compound & symmetry & system & functional & remark & result & expt. \\
\hline
Ir-Co-Al compound Ir$_{2}$CoAl$_{4}$ & No. 123 & - & PBEsol+SOC & - & density of states N(E) averaged over approximately E$_{F}$ ± 0.2 eV 0.411 states/eV per atom; largest local magnetic moment (spin contribution) 0.482 μB; largest magnitude of the atomic orbital moment μ$_{L}$ 0.015 μB & - \\
zirconium selenide (Zr$_{5}$Se$_{4}$) & No. 87 & - & LDA & - & density of states N(E) averaged over approximately E$_{F}$ ± 0.2 eV 0.678 states/eV per atom & - \\
Zn-Zr-Pd compound ZnZrPd$_{2}$ & No. 194 & - & PBEsol & - & cell volume per atom 16.6 A^3/atom & - \\
Sc-Ag-Zn compound Sc$_{2}$AgZn & No. 51 & biaxial ε$_{∥}$ = +1%, (001) plane & r²SCAN & - & cell volume per atom 19.5 A^3/atom & - \\
rubidium gold carbide (RbAuC$_{2}$) & No. 123 & - & LDA & - & E$_{form}$ 0.33 eV atom⁻¹ & - \\
Zn2SeTe & R3m & - & HSE06 & - & computed minimum vertical band gap 1.581 eV & ZnSe0.5Te0.5 (alloy, F-43m): band gap 2.3 eV \\
LiLa2FeO6 & R-3 & -1.5% uniaxial strain along [0001] & HSE06 & not the ground state & CBM effective mass 1.58 m0 & - \\
NaBiTi$_{2}$O$_{6}$ (sodium bismuth titanate) & No. 99 & - & HSE06 & - & computed minimum vertical band gap 4.304 eV; modulus of rigidity (Hill average) 32.11 GPa; Young's modulus (Voigt–Reuss–Hill average) 83.13 GPa; relative energy E$_{rel}$ (reference: C2/c structure) -19.75 meV/atom; Hill-averaged Poisson ratio 0.294; polycrystalline longitudinal elastic wave velocity v$_{l}$ 4.491 km/s & Na0.5Bi0.5TiO3 (alloy, R3c): optical gap 3.03 eV (ceramic, UV-visible) \\
Y-Co-Pt compound Y$_{4}$Co$_{3}$Pt & No. 123 & - & HSE06 & doubtful: it includes the strain energy of another functional's geometry & E$_{form}$ -0.60 eV atom⁻¹ & - \\
Co-Ni-In compound Co$_{2}$NiIn$_{2}$ & No. 160 & - & PBEsol & - & density of states N(E) averaged over approximately E$_{F}$ ± 0.2 eV 1.175 states/eV per atom; electron spin polarization in an energy window around E$_{F}$ -63.75 %; largest local magnetic moment (spin contribution) 1.509 μB & - \\
Mo-Ir-Al compound MoIr$_{3}$Al$_{2}$ & No. 123 & - & r²SCAN & - & bulk elastic modulus 280 GPa & - \\
Sr2Pd4As3 & I-4m2 & - & r²SCAN & - & cell volume per atom 20.9 A^3/atom & - \\
yttrium zinc silicide (Y$_{2}$ZnSi) & No. 123 & - & rVV10+U & - & computed bandgap 0.00 eV & - \\
TiMo & Fd-3m & - & r²SCAN & - & density 7.518 g/cm³; mean nearest-neighbor separation 2.743 Å; a-axis length 6.334 Å; ⟨d⟩ from the Ti site to its 8 NNs 2.743 Å & - \\
SeS$_{2}$ (selenium disulfide) & No. 194 & - & rev-vdW-DF2 & - & density of states N(E) averaged over approximately E$_{F}$ ± 0.2 eV 0.195 states/eV per atom; relative energy E$_{rel}$ (reference: R$\bar{3}$m structure) 266.6 meV/atom & - \\
lead tin oxide (Pb$_{6}$SnO$_{8}$) & No. 225 & - & N12 & - & E$_{form}$ -1.06 eV atom⁻¹ & - \\
Pd-Al-Bi compound PdAl$_{3}$Bi$_{3}$ & No. 107 & using the PdIn$_{3}$Bi$_{3}$ cell parameters & PBEsol & doubtful: a control may not isolate what it is meant to, or may not be quite as described & density of states N(E) averaged over approximately E$_{F}$ ± 0.2 eV 0.524 states/eV per atom & - \\
Ti-Pd compound Ti$_{3}$Pd$_{5}$ & No. 123 & -2.4% [100] uniaxial strain & r²SCAN & - & unit-cell parameter c 11.47 Å; density 9.158 g/cm³; mean nearest-neighbor separation 2.658 Å; shortest center-to-vertex distance in the Pd coordination polyhedron 2.607 Å; longest Pd–neighbour distance in the first coordination sphere 3.342 Å; average Poisson strain 1.104 % & unstrained Ti3Pd5 (tetragonal tP8, P4/mmm): a = 3.263, c = 11.436 Å \\
LuZnPO & R-3m & - & HSE06 & - & a-axis length 3.845 Å; unit-cell parameter c 30.00 Å; density 7.453 g/cm³; mean nearest-neighbor separation 2.281 Å; shortest center-to-vertex distance in the O coordination polyhedron 2.207 Å; longest O–neighbour distance in the first coordination sphere 2.285 Å & - \\
titanium chromium ruthenium nitride (Ti$_{2}$CrRuN$_{4}$) & No. 187 & - & HSE06 & - & density of states N(E) averaged over approximately E$_{F}$ ± 0.2 eV 0.374 states/eV per atom & - \\
Ba$_{2}$HfOS$_{3}$ & No. 71 & - & WC & - & E$_{form}$ -2.34 eV atom⁻¹ & - \\
Co5PdAl6 & Cmmm & +1.5% uniaxial strain along [010], other dimensions held & PBEsol & - & computed bandgap 0.00 eV & - \\
TlCdCrCl6 & P312 & - & SevenNet-0 (machine-learned potential) & - & bulk elastic modulus 20 GPa & - \\
L12 TiNi$_{3}$ & No. 221 & - & BEEF-vdW & - & E$_{form}$ -0.45 eV atom⁻¹ & TiNi3 (P63/mmc): formation enthalpy -140.16 kJ/mol, or -0.36317 eV/atom (298 K) \\